the hcp Ru (11-22)[1-100] symmetrical tilt grain boundary containing Ag (dopant on Ru site, 4.23 dopant atoms/nm²) was studied in LAK + Landauer transport (remark: the same calculation in r2SCAN missed its lab check on pure metals' clean boundaries; may not be converged), where its ΔRA relative to the clean boundary equals 0.219 fΩ m², its resistance-area product equals 0.613 fΩ m², its average electron reflection coefficient equals 50.8 % and its G/A (Landauer) equals 0.8288 ×10¹⁵ S/m².

Within PBEsol on HSE06 geometries, Tc substituting for Al in alpha-Al2O3 (charge +3, spin 1/2, about C1 symmetry, nucleus: Al with 6 O at 1.84 to 1.95 Å, 3.35 Å from the atom with the most spin) (remark: the isotropic part lacks core polarization) is found to have a ²⁷Al isotropic hyperfine coupling constant of 11.0 MHz and a ²⁷Al dipolar hyperfine coupling b (A_∥ = a_iso + 2b) of 1.67 MHz.

Within r2SCAN+rVV10, a C atom (in C12H10Co2O6; bonded to C, O and Co, and to Al of the surface; one of 2 alike) of reacted dicobalt hexacarbonyl tert-butylacetylene (rearranged) on pristine aluminum (111) substrate (adsorption density 0.91 nm⁻²) (remark: other products may be lower) is found to have a bond length d(C-C) of 1.36 angstrom, a C–O bond length of 1.40 angstrom, a C–Co bond length of 1.97 angstrom, a distance from adsorbate C to the bonded surface Al atom of 2.12 angstrom and a height along the surface normal, measured from the adsorbate-free slab's topmost heavy atom of 2.1 angstrom.

Within harmonic transition-state theory on optB88-vdW//rev-vdW-DF2, the reaction Rh(MeCp)(chd)* → Rh(cyclo[C(CH2)CHCHCHCH])(chd)* + H* on Rh(111) precovered with 7.6 CO per nm² (1.57 nm² cell, chd: 1,3-cyclohexadiene) (remark: the same calculation in rev-vdW-DF2 missed its lab check on clean surfaces' barriers; may be too fast, as any rise to the separated fragments isn't counted) is found to have a log10 of the rate constant of the forward reaction in s⁻¹ at 200 °C of 9.2, a log10 of the rate constant of the forward reaction in s⁻¹ at 300 °C of 9.8 and a log10 of the rate constant of the forward reaction in s⁻¹ at 400 °C of 10.3.

Within HSE06 ΔSCF on r2SCAN geometries, an O atom (of a hydroxyl; neighbours Ga at 1.95 Å (which has 5 O), In at 2.20 Å (6 O); H at 0.969 Å; 0.97 Å from the defect) at interstitial H (charge -1; as a hydroxyl; nearest metals Ga at 2.5 Å, In at 2.7 Å, Ga at 2.7 Å, Ga at 2.9 Å and Ga at 2.9 Å) in amorphous In-Ga-O with In:Ga = 1:5 (remark: a learned potential made the glass; metals trap two of the electrons, and in HSE06 such forms are almost never as stable as charge +1; without the cell's charged background, about 0.2 eV higher per unit of positive charge) is found to have a core-electron binding energy shift ΔCEBE of O 1s from the O mean in the defect-free film of 0.78 eV.

Within ωB97M-V/SMD//B3LYP-D4 with no outer waters, the aqueous equilibrium [Bi(C2O4)(H2O)6]⁺ + C2O4²⁻ ⇌ [Bi(C2O4)2(H2O)3]⁻ + 3 H2O (ligand, in any protonation state: oxalate) (remark: this method missed its lab check; the method's mean absolute error on like measurements is 9.3 log units) is found to have a log K for binding at 25 °C of 15.9 and a Δ_rG° at 25 °C of -91.0 kJ mol⁻¹.

a tetragonal P4mm PbZr0.5Ti0.5O3(001) slab between two Ir-terminated IrAl(001) contacts held at the same potential (16 cation planes thick, ending in (Zr,Ti)O2 below and PbO above, ordered alloy, CsCl-type IrAl strained to fit the film, abrupt single-domain model) was studied in r2SCAN+rVV10 (remark: not checked against measurements; the electrode is strained by up to 5.7%; sensitive to the k-mesh; carriers spilled into the film in r2SCAN+rVV10, so barriers and fields reflect a pinned band edge, not the interface; such voltages were far off in lab checks, mostly with the wrong sign), where its built-in voltage V_bi (top minus bottom electron barrier, D = 0) equals 0.78 V.

An O atom (neighbours Ga at 1.84 Å (which has 4 O), Ga at 1.89 Å (4 O), Ga at 1.90 Å (4 O)) in amorphous Ga-Zn-O with Ga:Zn = 1:2 (defect-free quenched configuration #2, spectral broadening 1 eV, measured ZnO peak used as the energy calibration standard) was studied in r2SCAN with a full core hole (remark: such values missed their lab check; a learned potential made the glass), where its O K-edge onset energy (σ = 0.25 Mb) equals 533.19 eV, its intensity-weighted mean energy of the O K-edge absorption (528–548 eV) equals 538.77 eV, its energy of the 1st of 2 peaks in the oxygen K-edge X-ray absorption spectrum equals 535.2 eV and its O K-edge XAS peak position (peak 2 of 2) equals 537.7 eV.

Within r²SCAN, As_Si at the coincidence interface of tetragonal MoSi2(110) with TiN(001) (interfacial solute density of one atom per 1.06 nm², 6:12 surface cells in coincidence at 1.7°, TiN side strained by 2.7% and -3.8%) (remark: not checked against measurements; an idealized interface, with no sites tried inside the TiN) is found to have a bulk-to-free-surface segregation energy of a substitutional solute, bulk MoSi2 to MoSi2 fracture surface (negative ⇒ segregation favoured) of -0.87 eV.

Within r²SCAN, an O atom (bonded to 2 In and 2 Ga; 2.47 Å from the defect) at an O vacancy with one H 3.5 Å away (charge -1; as H on metal; the missing O was bonded to 2 In and 1 Zn; the metals nearest to the vacant site are In at 1.6 Å, Zn at 1.7 Å, Zn at 1.8 Å, In at 3.6 Å and Zn at 4.0 Å) in amorphous oxide with a metal composition of In:Ga:Zn = 2:1:2 (remark: not checked against measurements; a learned potential made the glass; metals trap two of the electrons, and in HSE06 such forms are almost never as stable as charge +1; without the cell's charged background, about 0.2 eV higher per unit of positive charge; with the core hole its sign may differ) is found to have an O 1s BE shift (initial state only) vs. mean O BE of the defect-free film of 0.63 eV and an O 1s BE shift (initial state only, same atom, defective minus pristine) of -0.16 eV.

Within DD-PBE0 on HSE06 geometries, Al substituting for Si adjacent to Al substituting for Si in N2 O1 Si2 in Cmc21 (charge +1, spin 3/2, about C1 symmetry, nucleus: Si with 1 O at 1.61 Å and 3 N at 1.71 to 1.74 Å, 1.74 Å from the atom with the most spin, mean of 2 alike) (remark: the isotropic part lacks core polarization) is found to have a ²⁹Si a_iso of 9.54 MHz and a ²⁹Si anisotropic hyperfine parameter b (with A∥ = a + 2b) of 0.22 MHz.

Be substituting for Mg in normal spinel MgAl2O4 was studied in r²SCAN, where its closest beryllium–oxygen distance, charge state +1 equals 1.63 angstrom and its Δr(Be) from the lattice site, q = +1 equals 0.53 angstrom.

Within r2SCAN+rVV10, the reaction H* + H* → H2(g) (recombinative desorption) at two top atoms that face each other across a trough (Ge-H and Ge-H) on Ge(110) surface with H termination (cell cross-section 1.36 nm² parallel to the surface) (remark: not checked against measurements) is found to have a reaction energy with products at infinite separation of 1.65 eV, a reaction energy to the adsorbed products, before desorption of 1.63 eV and an energy required to desorb the gaseous product of 0.02 eV.

Within HSE06-D3(BJ)//r2SCAN+rVV10, the reaction Zn(C2H5)2(g) → ZnC2H5* + C2H5* (dissociative adsorption) at the two atoms of one dimer (bare As and bare As) on clean β2(2×4) reconstruction of GaAs(001) (one of the top dimers, in-plane cell area 2.55 nm²) (remark: r2SCAN+rVV10 missed its lab check on barriers) is found to have a surface reaction barrier from the adsorbed reactant, E_act of 1.28 eV, an E_TS − E(separated reactants) of 0.45 eV, an E_a,rev of 2.01 eV and an energetic span of the reaction path (largest rise from any state to a later one) of 1.28 eV.

Within r2SCAN molecular dynamics, the recoil ejection of Ti from the surface of clean TiN(100) surface after addition of 11.2 O/nm² (θ = 0° kick along the outward normal to Ti, 23.52 eV, anchored by 1 Ti-N and 4 Ti-O bonds, 0.42 Å below the highest atom, 0.71 nm² cell, 0 K, single trajectory) is found to have a peak magnitude of the restoring force acting on the Ti recoil of 9.18 eV/Å, a Ti rise at F_max of 1.61 angstrom, a polar ejection angle θ as the Ti clears the surface of 20 °, a lateral KE of the ejected Ti as it comes clear of 0.26 eV, an instantaneous kinetic energy of the substrate atoms as the Ti breaks clear of 2.35 eV and a Δr_max of the slab atoms as the ejected Ti comes clear of 1.45 angstrom.

C substituting for Si adjacent to Hf substituting for Si in β-Si3N4 in P63/m (charge -3, spin 1/2, about C1 symmetry, nucleus: Hf with 5 N at 2.03 to 2.32 Å, part of the defect, 3.17 Å from the atom with the most spin) was studied in HSE (remark: the isotropic part lacks core polarization), where its ¹⁷⁷Hf isotropic hyperfine parameter a_iso equals -2.52 MHz and its dipolar ¹⁷⁷Hf hyperfine coupling constant T (A∥ = a_iso + 2T) equals 6.14 MHz.